SrNiCo2F8 (space group #10) was studied in r2SCAN+U, where its hole mass 4° off the ab-plane normal equals 17 mₑ. Na2Cr3Cl8 (space group #12) was studied in HSE06 hybrid DFT, where its calculated minimum vertical gap between the valence and conduction bands equals 3.28 eV. Ag2IrCl2F4 (space group #2) was studied in r2SCAN meta-GGA, where its heat of formation equals -1.2 eV/atom. Within r2SCAN+rVV10, Cs3Rb(O2)4 (space group #121) is found to have a m_e* (∥ ab) of 18 mₑ. iridium(III) sulfide (Ir2S3) (space group #60) was studied in r2SCAN meta-GGA, where its electron effective mass equals 1.00 mₑ. Within r2SCAN meta-GGA, CaPdAs (space group Pnma) is found to have a real part of the dielectric function at 633 nm of 3.4 and an imaginary part of the dielectric function at 633 nm of 3.3. Y12Ni6Ga (space group #204) was studied in r2SCAN meta-GGA, where its number of 4d electrons per yttrium atom in filled states equals 2.1, its yttrium 4d band centre (filled states only, Fermi level at zero) equals -1.54 eV, its number of 3d electrons per nickel atom in filled states equals 8.9, its nickel 3d band centre (filled states only, Fermi level at zero) equals -2.04 eV, its number of 4s electrons per gallium atom in filled states equals 1.3 and its gallium 4s band centre (filled states only, Fermi level at zero) equals -5.90 eV. La4Te3 (space group #220) was studied in r2SCAN+rVV10, where its mean Bader basin volume V_Bader of La equals 26.1 Å³ and its mean Bader basin volume V_Bader of Te equals 38.7 Å³. Within r2SCAN meta-GGA, Ca3MgCu3 (space group #63) is found to have an unscreened intraband plasma energy of 4.19 eV, a minimum Drude plasma frequency over polarization directions of 3.03 eV, a lowest volume plasmon energy E_p of 10.20 eV, a −ε_1/ε_2 at 633 nm of 1.6, an α_s (opaque sample) of 24 % and a visible light transmittance of a 10 nm film of 48 %. NbTeSeI2 (space group #12) was studied in r2SCAN+rVV10, where its m*_e (∥ layers) equals 0.82 mₑ, its m_e* (DOS) equals 1.0 mₑ, its N_c at 300 K equals 2.5e+19 cm⁻³, its E_CB2 − E_CB1 equals 0.81 eV, its hole effective mass m_h* equals 1.7 mₑ and its hole effective mass parallel to the layers equals 1.9 mₑ. Within r2SCAN meta-GGA, Hf2ZrNbO (space group #123) is found to have a ⟨q_Bader⟩(Hf) of 0.80 e, a ⟨q_Bader⟩(Zr) of 0.98 e, a ⟨q_Bader⟩(Nb) of -1.02 e and a ⟨q_Bader⟩(O) of -1.56 e. Within r2SCAN meta-GGA, Pa(SO4)3 (space group #176) is found to have a total magnetic moment per atom of 0.1 Bohr magnetons per atom. Ca4P2Te (space group Fd-3m) was studied in r2SCAN+rVV10, where its B/G ratio equals 4.31, its longitudinal wave velocity equals 4.51 km/s, its transverse sound velocity equals 1.90 km/s, its average sound speed v_avg equals 2.14 km/s, its Debye temperature θ_D equals 199 K and its minimum lattice thermal conductivity equals 0.45 W/(m K). Within r2SCAN meta-GGA, LaPd2Al (space group #62) is found to have a number of 5d electrons per lanthanum atom in filled states of 2.1, a lanthanum 5d band centre (filled states only, Fermi level at zero) of -2.56 eV, a number of 4f electrons per lanthanum atom in filled states of 0.2, a lanthanum 4f band centre (filled states only, Fermi level at zero) of -2.18 eV, a number of 4d electrons per palladium atom in filled states of 9.3 and a palladium 4d band centre (filled states only, Fermi level at zero) of -3.36 eV. Within r2SCAN meta-GGA, Ti4NbN2 (space group #166) is found to have a μ_Nb of 0.03 Bohr magnetons. Nb14RuIr (space group #65) was studied in r2SCAN meta-GGA, where its ⟨q_Bader⟩(Nb) equals 0.22 e, its ⟨q_Bader⟩(Ru) equals -1.27 e and its ⟨q_Bader⟩(Ir) equals -1.85 e. Ag5HgSbO6 (space group P-31c) was studied in r2SCAN meta-GGA, where its compression modulus equals 115 GPa. Within r2SCAN meta-GGA, TiZnSn (space group Amm2) is found to have a heat of formation of -0.2 eV/atom. Within r2SCAN meta-GGA, BaTiRuO6 (space group #149) is found to have a bandgap pressure coefficient α_P of 8.7 meV/GPa, a calculated bandgap volume deformation potential α_V of -0.71 eV, a calculated derivative of the smallest direct gap with respect to ln V of -0.77 eV, a d ln μ/d ln V of the magnetic moment μ of 0.16 and a K of 81.8 GPa. Sr2GeP2 (space group #14) was studied in r2SCAN+rVV10, where its closest Ge–P contact distance equals 2.28 Å and its closest Sr–P contact distance equals 3.02 Å. Within r2SCAN meta-GGA, Y5Ni2Au2 (space group Cmce) is found to have a reflectance at 450 nm of 50 %, a reflectance at 550 nm of 53 %, a reflectance at 633 nm of 52 % and a reflectance at 650 nm of 53 %. Within r2SCAN meta-GGA, ZrNi5Si2 (space group #71) is found to have a maximum ρλ over the transport axes of 23.6 ×10⁻¹⁶ Ω m². Within r2SCAN+rVV10, C17H13BrN4O2 (space group #2) is found to have a number of 2p electrons per carbon atom in filled states of 2.7, a normalized first moment of the occupied C 2p projected density of states about the VBM of -5.16 eV, a number of 1s electrons per hydrogen atom in filled states of 0.7, a normalized first moment of the occupied H 1s projected density of states about the VBM of -5.46 eV, a number of 2p electrons per oxygen atom in filled states of 4.6 and a normalized first moment of the occupied O 2p projected density of states about the VBM of -3.14 eV. rubidium iron molybdate (RbFeMo2O8) (space group #164) was studied in r2SCAN+U, where its m_e* (DOS) equals 6.9 mₑ, its N_c at 300 K equals 4.5e+20 cm⁻³, its energy offset of the next same-spin conduction band equals 0.09 eV, its hole effective mass m_h* equals 6.1 mₑ, its density of states effective mass of holes equals 9.3 mₑ and its N_v at 300 K equals 7.1e+20 cm⁻³. LaYCrN4 (space group #11) was studied in r2SCAN meta-GGA, where its modulus of rigidity equals 34.8 GPa, its E-modulus equals 94.4 GPa, its Poisson's ratio equals 0.36, its mass density equals 5.52 g/cm³, its K equals 101 GPa and its universal elastic anisotropy index equals 6.7. Within r2SCAN+rVV10, CuGaCr4Te8 (space group #216) is found to have an elastic stiffness constant C11 of 92.6 GPa, an elastic stiffness constant C12 of 45.2 GPa and an elastic stiffness constant C44 of 31.2 GPa. Within r2SCAN meta-GGA, CsAgTiO3 (space group #15) is found to have a number of 5p electrons per cesium atom in filled states of 5.9, a normalized first moment of the occupied Cs 5p projected density of states about the VBM of -7.70 eV, a number of 4d electrons per silver atom in filled states of 9.7, a normalized first moment of the occupied Ag 4d projected density of states about the VBM of -2.91 eV, a number of 3d electrons per titanium atom in filled states of 2.1 and a normalized first moment of the occupied Ti 3d projected density of states about the VBM of -3.15 eV. Within r2SCAN meta-GGA, MgTi2Ir2 (space group #127) is found to have a titanium 3d density of states at the Fermi energy per eV per titanium atom of 0.94 and an iridium 5d density of states at the Fermi energy per eV per iridium atom of 0.26. C6H10N6O4 (space group #2) was studied in r2SCAN+rVV10, where its m_e* (DOS) equals 7.5 mₑ, its N_c at 300 K equals 5.2e+20 cm⁻³, its E_CB2 − E_CB1 equals 0.00 eV, its hole effective mass m_h* equals 4.8 mₑ, its density of states effective mass of holes equals 4.9 mₑ and its N_v at 300 K equals 2.7e+20 cm⁻³. baddeleyite-type titanium dioxide (space group #14) was studied in r2SCAN meta-GGA, where its number of 3d electrons per titanium atom in filled states equals 1.9, its normalized first moment of the occupied Ti 3d projected density of states about the VBM equals -3.44 eV, its number of 2p electrons per oxygen atom in filled states equals 4.9 and its normalized first moment of the occupied O 2p projected density of states about the VBM equals -2.79 eV. Within r2SCAN meta-GGA, TaNiP8 (space group #163) is found to have a real part of the dielectric function at 633 nm of 3.3 and an imaginary part of the dielectric function at 633 nm of 19. Sr2RhTiO6 (space group #225) was studied in r2SCAN meta-GGA, where its closest Ti–O contact distance equals 1.94 Å, its closest Rh–O contact distance equals 1.97 Å and its closest Sr–O contact distance equals 2.76 Å.